Computed values

Q: What does transition-state theory on HSE06-D3(BJ)//r2SCAN+rVV10 with a ωB97M-V cluster correction give for the etch step (*O)SiCl3 + HCl(g) + H2O(g) → *OH + H2O(g) + SiCl4(g) (HCl breaking the last Si-O back bond, with H2O as the proton's relay; once the site has reacted with 1 HCl) on SiO₂(0001) (α-quartz, 9.7 geminal SiOH/nm²) (lateral cell size: 1.44 nm²) (remark: r2SCAN+rVV10 missed its lab check on barriers; a higher saddle may lie on the way; a proton is already shared or passed in the adsorbed state)?
A: The log10 of the rate constant of crossing the barrier in s⁻¹ (from the adsorbed state, 25 °C) is -7.9, the log10 of the rate constant of crossing the barrier in s⁻¹ (from the adsorbed state, 250 °C) is 1.5 and the log10 of the rate constant of crossing the barrier in s⁻¹ (from the adsorbed state, 600 °C) is 6.6.

Q: What does transition-state theory on RPBE//r2SCAN+rVV10 give for the reaction N-H* + AlBr3 → N-AlBr2* + HBr (first ligand exchange) on β-Si₃N₄(0001) terminated with 6.0 NH₂ and 6.0 NH groups per nm² (computational cell spanning 1.50 nm^2) (remark: r2SCAN+rVV10 missed its lab check on barriers; a higher saddle may lie on the way; the saddle may be that of another motion)?
A: The log10 of the rate constant of crossing the barrier in s⁻¹ (from the adsorbed state, 100 °C) is -5.2, the log10 of the rate constant of crossing the barrier in s⁻¹ (from the adsorbed state, 200 °C) is -1.2, the log10 of the rate constant of crossing the barrier in s⁻¹ (from the adsorbed state, 300 °C) is 1.4 and the log10 of the rate constant of crossing the barrier in s⁻¹ (from the adsorbed state, 400 °C) is 3.2.